Computed values

compound	space group	case	functional	remark	result	experimental value
F_O defect in amorphous InGaZnO4	-	net charge +1, twofold-coordinated fluoride, Ga–F = 1.85 Å, Zn–F = 2.03 Å	DFT-r2SCAN	a learned potential made the glass	largest harmonic vibrational wavenumber with only the defect atoms free to move 469 cm⁻¹; Bader charge on that F atom -0.77 e	-
ScF3(100) surface at a six-coordinate site	-	reaction Sc* + 3 F* + Al(CH3)3(g) → Sc vacancy + ScF2(CH3)(g) + AlF(CH3)2(g) at a top Sc atom (originally bonded to 6 F), 1.62 nm² surface cell	RPBE//r2SCAN+rVV10	r2SCAN+rVV10 missed its lab check on which materials etch; includes a rearrangement of the surface; the vacancy's form may be peculiar to r2SCAN+rVV10	energy change of the overall reaction per etched atom 4.71 eV	-
HfSi(210) surface reaction CH3CH* → CH3C* + H* (Si-terminated slab, cell edges b < c < a)	-	-	harmonic transition-state theory on optB88-vdW//rev-vdW-DF2	the same calculation in rev-vdW-DF2 missed its lab check on barriers	log₁₀ of the forward rate constant kf (s⁻¹) at 200 °C 3.0; log₁₀ of the forward rate constant kf (s⁻¹) at 300 °C 4.8; log₁₀ of the forward rate constant kf (s⁻¹) at 400 °C 6.0; log₁₀(k_−1/s⁻¹), reverse step, per site with θ = 1 for each reacting adsorbate, T = 300 °C 7.0	-
beta-N4Si3	#176	technetium substitutional on silicon, minimum-energy configuration at every charge state	DFT-r2SCAN	the supercell may bias an open shell's anisotropy; not checked against measurements	slope of the defect formation energy versus biaxial strain in the (001) plane (tensile positive) for charge state 0 -134 meV/%; rate of change of the formation energy with uniaxial-stress tensile strain along [100], q = 0, lowest value over orientations -91 meV/%; dE_f/dε for uniaxial stress ∥ [100] (ε > 0 in tension, q = 0, max. over orientations) 7 meV/%	-
fluorinated monoclinic HfO2(001) surface with 7.6 bridging F atoms per nm²	-	F atom (bonded to Hf of the surface) of reacted HF (split into F (on Hf) and H (on O)), adsorption density 0.95 nm⁻²	PBEsol ΔSCF on r2SCAN+rVV10 geometries	its lab check passed, but had no case like this; one of several forms of this termination; the surface is metastable, as it has a lower form; other products may be lower	fluorine 1s ionisation energy referred to the adsorbate-free surface's vacuum level after calibration against a single measured line 689.87 eV	-
S occupying Al sites at the coincidence-lattice interface of NiAl(110) against Ta-terminated TaN(0001) (WC structure)	-	A = 1.51 nm² per solute, coincidence lattice of 13:20 surface meshes, azimuthal rotation 16.1°, TaN strained by 1.5% and -0.6%	DFT-r2SCAN	not checked against measurements; an idealized interface, with no sites tried inside the TaN	lowest segregation energy, referenced to a substitutional site in bulk NiAl (negative values favour segregation) -2.09 eV	-
hydrogenated amorphous silicon nitride (a-SiN:H, 20 at.% H, Si44N62H26 supercell)	-	reaction Si-H + HBr → Si-Br + H2 of one molecule with one Si-H bond, one representative bond, length 1.48 Å, reacting Si center with 2 H and 2 N neighbors, departing H with 1 Si	r2SCAN on r2SCAN+rVV10 geometries	barely checked against measurements; the glass is a bond-switching model; other bonds change too; probably about 0.2 eV too low, to judge by coupled cluster on molecules	E(TS) − E(free molecule) − E(empty glass) 2.29 eV; ΔE‡ relative to the molecule's lowest minimum beside the bond 0.14 eV	-
Mo2C (molybdenum carbide)	#60	-	optB88-vdW//rev-vdW-DF2	not checked against measurements	formation energy -0.15 eV/atom	formation enthalpy -52.3 kJ/mol (orthorhombic, 298 K)
ligand exchange between [Ge(OH)5]⁻ and C2H2O4 yielding [Ge(C2O4)(OH)3(H2O)]⁻ and H2O in aqueous solution	-	ligand, in any protonation state: oxalate	ωB97M-V/SMD//B3LYP-D4 with 12 explicit outer waters	not checked against measurements, and ωB97M-V/SMD's mean absolute error on binding constants is 1.8 log units	decimal logarithm of the equilibrium constant K at 25 °C 11.4; standard reaction Gibbs energy at 25 °C -65.0 kJ/mol	-
NEt3 adsorbed on Si(100)-(2×1), with one OH and one H on each dimer, and every OH on the same side of the row	-	coverage 0.85 per nm², intact	r2SCAN+rVV10	-	E_def(surface) 0.32 eV; adsorbate distortion energy 0.04 eV; interaction energy between the distorted adsorbate and distorted surface -1.24 eV; nonlocal dispersion component of E_ads -0.35 eV	-
gaseous LaOCl	-	name: chlorooxolanthanum	binary-encounter-Bethe (BEB) theory on Hartree-Fock orbitals with an ωB97M-V threshold	not checked against measurements; Hartree-Fock's electronic state may differ from DFT's	maximum total ionisation cross section by electron impact 10.7 Å²; peak position of the electron-impact ionization cross section 72 eV	-
amorphous In-Ga-Zn oxide (In:Ga:Zn = 1:3:2)	-	O atom (neighbours Ga at 1.84 Å (which has 4 O), Ga at 1.86 Å (5 O), Zn at 1.91 Å (5 O)), defect-free, quenched sample 3	LAK ΔSCF on r2SCAN geometries	not checked against measurements; a learned potential made the glass	ΔBE(O 1s) relative to the O mean in the defect-free film 0.06 eV	-
TiSi2	Fddd	free-standing 0.47 nm diameter [100] nanowire, with a the shortest axis and c the longest, 6 atoms per repeat, as Ti2Si4, 300 K, current along the wire	DFT-r2SCAN	not checked against measurements; partly reconstructed from the ideal cut; magnetic here, unlike the bulk, perhaps spuriously; another spin state competes	Sharvin conductance at a Fermi-level offset of -0.2 eV 0.945 G₀; Sharvin conductance at a Fermi-level offset of -0.1 eV 0.0803 G₀; Sharvin conductance at a Fermi-level offset of +0.1 eV 0.0709 G₀; Sharvin conductance at a Fermi-level offset of +0.2 eV 0.880 G₀	-
amorphous ternary oxide containing indium and zinc in a mole ratio of 2 to 1	-	O atom (bonded to 2 In and 2 Zn; 3.78 Å from the defect) at interstitial H (charge -1; as a hydroxyl; nearest metals Zn at 2.2 Å, In at 2.6 Å, Zn at 2.9 Å, In at 3.1 Å and In at 3.1 Å)	HSE06 on r2SCAN geometries	such values missed their lab check; a learned potential made the glass; the structure isn't a minimum in HSE06; it may ionize in a larger cell; metals trap two of the electrons, and in HSE06 such forms are almost never as stable as charge +1; includes a lasting rearrangement of the glass	¹⁷O QCC (C_Q) -3.37 MHz	-
perovskite modification of SrTiO3	-	(111)-oriented film under -0.5% biaxial strain, space group P-1, pseudocubic setting with a ≤ b ≤ c	DFT (LDA)	not checked against measurements	a-axis lattice constant 3.839 Å; b-axis length 3.840 Å; lattice parameter c 3.860 Å; V/Z 56.89 Å3; mean octahedron–anion–octahedron bond angle 170.4 deg; maximum lattice angle deviation from 90° 0.5 deg	-
oxygen vacancy near the Al2O3/Ge(001) interface	-	within the amorphous Al2O3 layer, 3.5 Å from its boundary with the upper (001) face of Ge (interface 1), bonded neighbors of the site: 3 Al	HISS	one site in one model; includes a wider rearrangement of the stack; not converged with the cell's size; a lower structure may be missing; the same calculation in HSE06 missed its lab check	effective Hubbard correlation energy U of the defect at charge +1 -1.98 eV	-
one added water molecule (whole or as two hydroxyls) in amorphous In-Ga oxide (In:Ga = 1:2)	-	at a site beside a void where it rests at charge 0 as two hydroxyls, with O bonded to Ga at 1.86 Å, Ga at 2.09 Å, and O bonded to Ga at 1.89 Å, Ga at 2.07 Å	DFT-HSE06	a learned potential made the glass; not checked against measurements, and a related check on crystals missed; one site in one model; includes a lasting rearrangement of the glass	dissociation energy ΔE_diss (intact molecule → two hydroxyls) -0.80 eV	-
isolated Ga⁰–Ba⁰ atom pair	-	head-on impact, CM-frame energies, lowest electronic state obtained	scalar-relativistic PBE0	not checked against measurements	minimum approach distance at an energy of 1000 eV 0.659 Å; minimum approach distance at an energy of 3000 eV 0.4671 Å	-
α-cristobalite SiO2(101) with a single-silanol density of 4.9 nm⁻², after 3.7 nm⁻² of OH were swapped for Cl	-	reaction OH(surface) + HCl(g) → Cl(surface) + H2O(g), 1.63 nm² surface cell	rev-vdW-DF2//r2SCAN+rVV10	not checked against measurements	mean reaction energy between zero coverage and this coverage 0.17 eV; average ΔE of reaction over the coverage range from 2.5 per nm² to the present coverage 0.18 eV	-
Lu/Nb co-doped orthorhombic Pbcn HfO2 with 6.25% Lu and 6.25% Nb on the cation sites	-	σ = 0, single SQS configuration, Hf28Lu2Nb2O64	r2SCAN+rVV10	not checked against measurements	ΔE relative to the polar Pca2_1 phase 63.0 meV per formula unit	-
an isolated pair of neutral Pt and Au atoms	-	lowest electronic state found, head-on collision, by centre-of-mass energy	scalar-relativistic PBE0	not checked against measurements; lacks spin-orbit coupling, which matters here	minimum approach distance at an energy of 1 eV 1.992 Å; minimum approach distance at an energy of 3 eV 1.908 Å; minimum approach distance at an energy of 10 eV 1.745 Å; minimum approach distance at an energy of 30 eV 1.536 Å; minimum approach distance at an energy of 100 eV 1.274 Å	-
non-resonant production of the fragment ion pair Se⁻ + SiH3⁺ by electron impact on gaseous Se(SiH3)	-	-	ωB97M-V//ωB97X-D3(BJ)	not checked against measurements	thermochemical reaction threshold ΔE(0 K) 9.18 eV	-
ferroelectric LiO3Ta	-	chlorine interstitial, under the most favourable growth conditions for the dopant, Δμ_Cl = -1.2 eV relative to the elemental phase	r2SCAN with HSE06 band edges	a lower state may be missing; the guest may have taken a host atom's site; not checked against measurements	defect formation energy of the +3 charge state for EF at the valence band edge -1.03 eV; defect formation energy of the +2 charge state for EF at the valence band edge 0.85 eV; defect formation energy of the +1 charge state for EF at the valence band edge 2.77 eV	-
N_O defect in a-In-Ga-Zn-O with a cation ratio of In:Ga:Zn = 10:1:1	-	O site, original bond lengths 1.97 Å (Zn), 2.13 Å (In), 2.15 Å (Ga), 2.21 Å (In)	HISS	a learned potential made the glass; not checked against measurements, and a related check on crystals missed; one site in one model	reaction energy for filling the oxygen vacancy with ½N2 (charge state +2 → -1, Fermi level at the CBM, negative if favorable) 1.03 eV	-
O vacancy near the amorphous SiO2/amorphous InGaZnO4 interface (model 2)	-	0.5 Å into the amorphous SiO2 from interface 2, total charge +1, reaction: H in the O vacancy → the vacancy + H on a nearby anion	DFT-r2SCAN	one path at one site in one model; the products have a lower arrangement; the end differs between HSE06 and r2SCAN; only H's modes are counted, with one too many at the saddle; not checked against measurements	ZPE(TS) − ZPE(initial state), H isotope -0.027 eV; zero-point correction to the forward migration or reaction barrier for ²H -0.019 eV; ZPVE correction to the reverse reaction barrier with H -0.090 eV; ZPE correction to the reverse activation energy (D) -0.064 eV; zero-point energy correction to the reaction energy, with hydrogen 0.063 eV; reaction ZPE change, products minus reactants, with D 0.045 eV	-
InP (indium phosphide)	#216	antimony replacing indium at the intrinsic stacking fault on the (111) plane, defect charge of 0	PBEsol on rescaled r2SCAN geometries (VASP)	not checked against measurements	segregation energy at the site closest to the fault plane (negative = bound) -0.103 eV	-
rock salt Al0.67Sc0.33N with Lu on 2.08% of the cation sites	-	stress-free, one quasi-random Al31Sc16LuN48 cell	HSE06 on r2SCAN+rVV10 geometries	not checked against measurements	VBM relative to wurtzite, aligned at the anions 1.21 eV; ΔEc relative to wurtzite (anion-aligned) -1.08 eV	-
polar o-HfO2 with 25% of the cations replaced by Ce	-	σ = 0, single SQS configuration, Hf24Ce8O64	r2SCAN+rVV10	-	mean static relative permittivity at constant strain 27.0; ε11^S (static, a = long axis) 22.9; εb at fixed strain (static) 27.2; εc at fixed strain (static, polar axis) 30.8	-
amorphous Ga-Zn oxide (Ga:Zn = 1:5)	-	O atom (neighbours Zn at 1.81 Å (which has 3 O), Zn at 1.98 Å (4 O), Zn at 2.01 Å (4 O); 3.54 Å from the defect) at interstitial H (charge -1; as H on metal; nearest metals Zn at 1.6 Å, Zn at 1.8 Å, Zn at 2.6 Å, Ga at 2.9 Å and Zn at 3.2 Å)	LAK on r2SCAN geometries	such values missed their lab check; a learned potential made the glass; usually not the lowest form at this charge; the sign means little, as η is near 1	¹⁷O QCC (C_Q) 2.96 MHz; asymmetry parameter of the nuclear quadrupole interaction 0.97	-
SiH2SiH2 adsorbed on Si-terminated ZrSi2(021) (axes c < a < b)	-	-	RPBE//rev-vdW-DF2	the same calculation in rev-vdW-DF2 missed its lab check	ΔEf [SiH4(g)/H2(g) reference] -1.15 eV	-
Si(001)–SiO2 interface model 4	-	O atom (bonded to 2 Si at 1.63 to 1.64 Å with an angle of 138°; 3.2 Å from the defect's centre; 0.1 Å into the Si from the interface) at a Si dangling bond (backed by three Si, a centre of the Pb family) (charge 0; spin moment 1 μB; 1.3 Å into the Si from the interface) in a stack	PBEsol ΔSCF on HSE06 geometries	atoms' shifts narrowly missed their lab check; one small model of the interface; the mean of any spin-split line; includes this model's interface dipole	ΔBE(O 1s) vs. the interior mean of defect-free amorphous SiO2 -1.17 eV	-
gaseous YI2(OH)	-	name: hydroxodiiodoyttrium	CCSD(T)//ωB97X-D3(BJ)	not checked against measurements	vertical ionisation energy (VIE) 9.45 eV; adiabatic ionisation energy to the rearranged cation 8.82 eV; adiabatic electron affinity (EA_a) 1.34 eV	-